## Ag5CuO2Te [P4/mmm]
r2SCAN results
remark: doubtful: it relaxed to a cell whose proportions differ from the given one's by over 8%
average volume per atom: 20 Å³/atom

## indium selenide bromide [P6_3mc, #186]
HSE06+D3 results
average volume per atom: 29 Å³/atom

## intermetallic La2Ag3Al [Fmmm, #69]
optB88-vdW results
remark: doubtful: it includes the strain energy of another functional's geometry
formation enthalpy: -0.4 eV per atom

## cesium iodate [R3m, #160]
r2SCAN results
remark: doubtful: two programs disagree under PBEsol
average nearest-neighbour interatomic distance: 2.094 Å
shortest O–neighbor distance in the first coordination shell: 1.813 Å
maximum first-shell bond length around oxygen: 1.813 Å

## K1 S2 Se2 Si1 Y1 [P2_1, #4]
HSE06 results
calculated Eg^dir: 3.486 eV

## IrPt [Pm-3m]
PET-OMAD-S (machine-learned potential) results
ΔE (vs. I41/amd phase): 354.0 meV/atom

## VFeNi4 [Cmmm]
PBEsol results
remark: doubtful
formation enthalpy: -0.2 eV per atom

## intermetallic FePd6Ir [P4/mmm, #123]
MACE-MPA-0 (machine-learned potential) results
lowest zone-centre optic mode frequency (negative when imaginary): 99.22 1/cm

## Cu1 F1 Sr1 Te1 [P4/nmm, #129]
PBEsol results
average volume per atom: 20 Å³/atom

## BaHgZn2 [R3m]
HSE06 results
formation enthalpy: -0.2 eV per atom

## In3 Sc1 Se4 Te2 [Cm, #8]
rev-vdW-DF2 results
formation enthalpy: -0.7 eV per atom

## intermetallic Fe3Co3PdNi5 [Pmm2, #25]
EAM (force field) results
lowest zone-centre optic mode frequency (negative when imaginary): 96.47 1/cm

## Al2 Co1 Cu1 Ru2 Ti2 [I-4, #82]
r2SCAN results
formation enthalpy: -0.7 eV per atom

## intermetallic FeCo3Pt [P2_1/m, #11]
r2SCAN results
unit-cell edge length a: 5.759 Å
unit-cell parameter b: 3.631 Å
unit-cell edge length c: 5.787 Å
density: 11.74 g/cm^3
average nearest-neighbour interatomic distance: 2.468 Å
cell angle beta (conventional cell): 91.06 deg

## intermetallic CoLi7 [Fm-3m, #225]
r2SCAN results
remark: not the ground state; doubtful
lowest zone-centre optic mode frequency (negative when imaginary): 107.1 1/cm

## In4 N1 Sb3 [P3m1, #156]
r2SCAN results
D(E) averaged from about 0.2 eV below to about 0.2 eV above EF: 0.165 states/eV per atom

## C20H8S2 [P2_1/c, #14], at 3 GPa
SCC-DFTB+LJ (tight binding) results
electron band mass: 6.19 mₑ

## RbGdSeS [P2/m], on the lattice of CsGdSeS
r2SCAN0 results
total magnetic moment per atom: 1.8 Bohr magnetons per atom

## ordered ZnPbSb0.5P0.5As [P1, #1]
r2SCAN results
density: 6.421 g/cm^3
average nearest-neighbour interatomic distance: 2.516 Å
unit-cell edge length a: 5.997 Å
unit-cell parameter b: 6.016 Å
unit-cell edge length c: 12.15 Å
mean bond length between the Zn site and its 4 nearest neighbours: 2.493 Å

## Eu3 Hg1 S1 Te3 [R3m, #160], +3% biaxial strain in the (11-20) plane
HSE06 results
total magnetic moment per atom: 2.6 Bohr magnetons per atom

## intermetallic MnIr3Al2 [P-3m1, #164], spins parallel
r2SCAN results
total magnetic moment per atom: 0.7 Bohr magnetons per atom

## lead hydride PbH4 [C2/c, #15]
HSE06+D3 results
average volume per atom: 17 Å³/atom

## nickel palladium germanide NiPd3Ge4 [Pm, #6]
SOGGA11 results
remark: doubtful: it includes the strain energy of another functional's geometry
formation enthalpy: -0.5 eV per atom

## intermetallic TiIr3Ga2 [P4/mmm, #123], at 5 GPa
r2SCAN results
calculated bandgap: 0.0 eV